DFT results

HSE gives Mn_Ti in BaTi4O9 (Pmmn, orthorhombic) (Wyckoff position 4e at (0.25, 0.63, 0.25)) (remark: further charges may be stable) a transition level above valence band (+1/0) of 0.83 eV, a transition level below conduction band (+1/0) of 3.62 eV, a transition level above valence band (0/-1) of 2.37 eV, a transition level below conduction band (0/-1) of 2.07 eV, a transition level above valence band (-1/-2) of 3.17 eV and a transition level below conduction band (-1/-2) of 1.27 eV.
r2SCAN with HSE06 band edges predicts that N_S in Zn3P2S8 (P-4n2, tetragonal) (Wyckoff position 8i (0.02, 0.75, 0.86), at the chemical potential limit that most favours the defect) (remark: further charges may be stable) has a formation energy with Fermi level at valence band top (charge +2) of 3.47 eV, a formation energy with Fermi level at valence band top (charge +1) of 3.49 eV, a formation energy with Fermi level at valence band top (charge 0) of 2.59 eV and a formation energy with Fermi level at valence band top (charge -1) of 3.50 eV.
r²SCAN gives the F_O–O_F double antisite in YOF (P21/c, monoclinic) (charge: 0) an energy to exchange two nearby atoms of 0.78 eV.
r²SCAN predicts that a (101)-oriented CaPtCuSi2 surface (I-4m2, tetragonal) (half a layer of Ca termination above Cu) has a work function of 2.71 eV.
r²SCAN predicts that a (101)-oriented Ti2Pt2GaBi surface (I-42d, tetragonal) (half a layer of Pt termination above TiBi, from the bulk band edges) has an ionization energy of 4.45 eV.
r2SCAN+rVV10 with HSE06 band edges gives H_i in TlCuThSe3 (Cmcm, orthorhombic) a unpaired electrons (charge +1) of 0.00, a unpaired electrons (charge 0) of 1 and a unpaired electrons (charge -1) of 0.00.
r²SCAN gives a (100)-oriented CaIrGe3 surface (I4mm, tetragonal) (CaIrGe3 termination above CaIrGe3) a work function of 4.17 eV.
r²SCAN gives the (0001) surface of Y6MoO12 (R-3) (ending in 3 O over 3 O and 3 Y, from the bulk band edges) an electron affinity of 3.65 eV.
r²SCAN gives Ba3Mn2WO9 (P-3m1, trigonal) a volume of 13.1 Å³/atom.
r²SCAN gives a (001)-oriented ordered Hf0.875Zr0.125O2 surface (I-4m2, tetragonal) (4 O termination above Hf3Zr, from the bulk band edges) an ionization energy of 8.30 eV.
r2SCAN with HSE06 band edges predicts that Li on Zn's site in MgZn4O5 (P3m1) (site 1a at 0 0 0.4, in the growth that favours it most) (remark: further charges may be stable) has a formation energy with Fermi level in mid gap of 0.64 eV.
r²SCAN predicts that the (100) surface of calcium ferrite-type MgAl2O4 (Pnma) (ending in O over Al, from the bulk band edges) has an ionization energy of 5.79 eV.